Within r²SCAN+rVV10, TiSnS4 [No. 10] is found to have a lowest optical phonon at the zone centre (negative if imaginary) of -96.98 cm⁻¹.
Within GGA-PBEsol, Na6SbBi [P-6m2] (+1% uniaxial strain along [0001]) is found to have a lowest optical phonon at the zone centre (negative if imaginary) of 39.45 cm⁻¹.
Within GGA-PBEsol, tetragonal rutile SnO2 is found to have a lowest optical phonon at the zone centre (negative if imaginary) of 102.9 cm⁻¹.
HfZrO4 [Cmmm] (+6.75% shear strain between [100] and [010]) was studied in SevenNet-l3i5+D3(BJ) (machine-learned potential), where its lowest optical phonon at the zone centre (negative if imaginary) equals 109.4 cm⁻¹.
PtNiGeSi [No. 31] was studied in PET-OMat-S (machine-learned potential), where its lowest optical phonon at the zone centre (negative if imaginary) equals 67.60 cm⁻¹.
Within r²SCAN, LaYAl2O6 [No. 155] (+1.2% uniaxial strain along [11-20]) (remark: doubtful: the cells may differ in a second way, such as a distortion that only some of them made, so their differences needn't come from the stated change) is found to have a lowest optical phonon at the zone centre (negative if imaginary) of -85.82 cm⁻¹ and a mean electronic relative permittivity of 4.154.
Mg3Hg2ZnS6 [No. 156] was studied in GGA-PBE, where its lowest optical phonon at the zone centre (negative if imaginary) equals 21.14 cm⁻¹.
Within LDA, CsO [No. 71] (at 4 GPa) is found to have a lowest optical phonon at the zone centre (negative if imaginary) of 88.81 cm⁻¹.
Li3As [No. 225] was studied in LDA, where its lowest optical phonon at the zone centre (negative if imaginary) equals 196.1 cm⁻¹.
WSSe [No. 160] (+1.5% biaxial strain in the (0001) plane) was studied in PBE+D3(BJ), where its lowest optical phonon at the zone centre (negative if imaginary) equals 199.4 cm⁻¹.
Na2LiSbO4 [No. 187] (+0.5% biaxial strain in the (0001) plane) was studied in MACE-MPA-0 (machine-learned potential), where its lowest optical phonon at the zone centre (negative if imaginary) equals 95.45 cm⁻¹.
YbMg2Bi2 [No. 164] (+2.4% biaxial strain in the (0001) plane) was studied in GGA-PBE, where its lowest optical phonon at the zone centre (negative if imaginary) equals 53.24 cm⁻¹.
ordered CdS0.5Se0.5 [No. 156] (-4.5% biaxial strain in the (0001) plane, other dimensions held) was studied in Stillinger-Weber (force field), where its lowest optical phonon at the zone centre (negative if imaginary) equals 87.12 cm⁻¹.
Li2TaSbO6 [R3] was studied in PET-OMat-S (machine-learned potential), where its lowest optical phonon at the zone centre (negative if imaginary) equals 153.8 cm⁻¹.
Within GGA-PBE, ordered Ge0.5Si0.5O2 [No. 65] (+1.12% shear strain between [001] and [100]) is found to have a lowest optical phonon at the zone centre (negative if imaginary) of 178.7 cm⁻¹.
TiV [No. 65] (on the lattice of TiNb) was studied in GGA-PBE, where its lowest optical phonon at the zone centre (negative if imaginary) equals -72.40 cm⁻¹.
hcp Re [P63/mmc] (-0.8% uniaxial strain along [1-100]) was studied in EAM (force field), where its lowest optical phonon at the zone centre (negative if imaginary) equals 124.9 cm⁻¹.
Within GGA-PBE, rhombohedral Sb (at 6 GPa) is found to have a lowest optical phonon at the zone centre (negative if imaginary) of 75.29 cm⁻¹.
CsScMo2O8 [No. 164] was studied in GGA-PBE, where its lowest optical phonon at the zone centre (negative if imaginary) equals 36.33 cm⁻¹.
ordered Si0.125Ge0.875 [No. 156] (-3% uniaxial strain along [0001]) was studied in GFN1-xTB (tight binding), where its lowest optical phonon at the zone centre (negative if imaginary) equals 39.79 cm⁻¹.
Within GGA-PBEsol, rock-salt ZrN [Fm-3m] (-1.5% biaxial strain in the (001) plane) is found to have a lowest optical phonon at the zone centre (negative if imaginary) of 484.2 cm⁻¹.
Within PET-OMAD-S (machine-learned potential), Zr5Nb2N7 [C2/m] is found to have a lowest optical phonon at the zone centre (negative if imaginary) of 113.4 cm⁻¹.
MgGeSi [R3m] was studied in PET-OMAD-S (machine-learned potential), where its lowest optical phonon at the zone centre (negative if imaginary) equals 160.7 cm⁻¹.
V3Ir [No. 223] (on the lattice of Ti3Ir) was studied in PET-MAD-S 1.6 (machine-learned potential), where its lowest optical phonon at the zone centre (negative if imaginary) equals 97.50 cm⁻¹.
Cu6TaNbS8 [No. 111] was studied in PET-OMAD-S (machine-learned potential), where its lowest optical phonon at the zone centre (negative if imaginary) equals 43.89 cm⁻¹.
Within PET-MAD-S 1.6 (machine-learned potential), MoVC2 [No. 51] is found to have a lowest optical phonon at the zone centre (negative if imaginary) of 164.9 cm⁻¹.
TaInS2 [P63/mmc] was studied in GGA-PBE, where its lowest optical phonon at the zone centre (negative if imaginary) equals 13.57 cm⁻¹.
FeSi-type CoGe was studied in r²SCAN, where its lowest optical phonon at the zone centre (negative if imaginary) equals 145.2 cm⁻¹.
In2PAs [P-4m2] was studied in RPBE, where its lowest optical phonon at the zone centre (negative if imaginary) equals 55.59 cm⁻¹.
Within SevenNet-l3i5 (machine-learned potential), FeMn2Ni [P4/mmm] (remark: not the ground state; doubtful: it relaxed to a cell whose proportions differ from the given one's by over 8%) is found to have a lowest optical phonon at the zone centre (negative if imaginary) of -162.8 cm⁻¹.
TiSnSi2O8 [No. 47] was studied in GGA-PBEsol, where its lowest optical phonon at the zone centre (negative if imaginary) equals 17.24 cm⁻¹, its mean electronic relative permittivity equals 4.810 and its long-wavelength refractive index (mean over directions) equals 2.193.
Within r²SCAN, HfSn3O8 [No. 21] (on the lattice of HfTi3O8) is found to have a lowest optical phonon at the zone centre (negative if imaginary) of -135.6 cm⁻¹, a mean electronic relative permittivity of 3.548 and a long-wavelength refractive index (mean over directions) of 1.884.